| compound | case | method | remark | log10 kf (s⁻¹) at 25 °C, from an intermediate over the barrier | log10 kf (s⁻¹) at 250 °C, from an intermediate over the barrier | log10 kf (s⁻¹) at 600 °C, from an intermediate over the barrier |
|---|---|---|---|---|---|---|
| Si(111) with every top Si atom bearing a single H | etch step (*Si)2SiF2 + HF(g) + NH3(g) → (*Si)SiF3 + *SiH + NH3(g) (HF breaking the Si-Si back bond, with NH3 as the proton's relay; once the site has reacted with 1 HF), 1.15 nm² cell | transition-state theory on ωB97M-V//r²SCAN+rVV10 with a CCSD(T) cluster correction | r2SCAN+rVV10 missed its lab check on barriers | 3.3 | 7.6 | 10.0 |